Simulation summary

PBE predicts that In2CO in P3m1, trigonal (remark: without LO-TO splitting) has a highest optical phonon frequency at Γ of 508 cm^-1.
MACE-MPA-0 (machine-learned potential) predicts that Ti2Mo5 in C2/m (remark: without LO-TO splitting) has a highest optical phonon frequency at Γ of 273 cm^-1.
PBEsol predicts that TiSiN2O in Cc (remark: without LO-TO splitting) has a highest optical phonon frequency at Γ of 947 cm^-1.
PET-OMat-S (machine-learned potential) predicts that FeCu4Al5 in C2/m, monoclinic (remark: without LO-TO splitting) has a highest optical phonon frequency at Γ of 373 cm^-1.